Calculated properties

Crystal  Symmetry  Case  Theory  Remark  Result
BiInO3  Pna21  -  r²SCAN-L  -  calculated bandgap energy 3.20 eV
SbAt₃  R-3  two-dimensional (2D) nanosheet, 3-layer slab  HSE03  -  VBM depth below vacuum 5.98 eV
TaNb2VN4  P3m1  -  optB88-vdW  -  mean density of states in a window of roughly ±0.4 eV centred on EF 0.174 states/eV per atom
IrGe  Pnma  (100) surface, 13.9 Å film  HSE06  -  work function Φ 4.86 eV
In2GaAlO6  P1  -  r²SCAN+D3(BJ)  -  calculated widest gap in the density of states around EF 2.037 eV; calculated energy separation between the highest filled and lowest empty states 2.037 eV
Ag₂Cu₇ (11-20) surface  R-3  9.1 Å slab  HSE06  -  calculated bandgap energy 0.00 eV
ZrIn2Al  I4/mmm  (100) surface, 8.2 Å film  r²SCAN+D3(BJ)  -  work function Φ 4.23 eV
CsVS3  P-1  -  GGA-PBEsol  -  formation energy from the elements -1.04 eV atom⁻¹
ZrTiAs₂ (11-20) surface  P-3m1  3.7 Å slab  GGA-PBEsol  -  mean nearest-neighbour distance 2.532 Å; film thickness (nucleus to nucleus) 2.609 Å; closest atom–atom distance 2.475 Å
YZrSb  I4/mmm  neutral Y monovacancy, 30-atom simulation cell  r²SCAN+SOC  -  mean density of states in a window of roughly ±0.4 eV centred on EF 0.892 states/eV per atom
Al₃B₃N₅P  Cm  -  B3LYP  doubtful: a reported test of magnetic order or of stability may not show what is said of it  calculated widest gap in the density of states around EF 3.409 eV; calculated energy separation between the highest filled and lowest empty states 3.409 eV
ZrCu₂Ga  Fm-3m  Ga-site Si, 1 of 8 replaced  r²SCAN+D3(BJ)-ATM  -  substitutional energy 0.51 eV
Sr4Ta2PN5  P1  close pair  optB88-vdW  doubtful: it includes the strain energy of another functional's geometry  binding energy Eb of the defect pair (negative for attraction) -0.554 eV
Sr₂GeO₄  P2₁/c  -  r²SCAN  -  lattice parameter a 5.853 Å; length of lattice vector b 7.234 Å; c 11.11 Å; lattice parameter β (conventional cell) 116.9 deg
CaAl2Te4  P4/nbm  -  HSE03  -  calculated minimum direct band gap 1.873 eV; hole effective mass mh* harmonically averaged over directions 0.478 m0
NbAu₂  I4/mmm  neutral Nb antisite on the Au site, 27-atom cell, Nb-rich growth conditions  LDA  doubtful: it includes the strain energy of another functional's geometry  formation enthalpy -0.15 eV
AgCu₂Al (110) surface  P4mm  4.3 Å slab  GGA-PBEsol  doubtful: the cells may differ in a second way, such as a distortion that only some of them made, so their differences needn't come from the stated change  surface energy 1.29 J m-2
HfIrCu₄  F-43m  Ir-site Pd, 1 of 4 replaced  MACE-MPA-0 (machine-learned potential)  -  substitutional energy -0.25 eV
TiPt₄Se₈Te₂  P3m1  neutral Te monovacancy (site 1 of 2), pure-element reservoirs, 45-atom supercell  rVV10  -  formation enthalpy 1.36 eV
TeSe2  C2  sheet, 2 layers  r²SCAN+D3(BJ)+SOC  -  VBM depth below vacuum 5.31 eV
Ti2MoC2Si  P3m1  -  r²SCAN  -  lattice parameter a 3.058 Å; c 17.69 Å
SrNi4O8  R-3m  -  GGA-PBEsol  -  lattice parameter a 5.654 Å; c 17.55 Å
Ag₂GaBO₄ (100) surface  I-4  4.8 Å slab  GGA-PBEsol  -  calculated minimum direct band gap 1.433 eV
In₄AlN₅  I-4m2  -  MACE-MPA-0 (machine-learned potential)  -  mean atomic volume 14.8 Å³/atom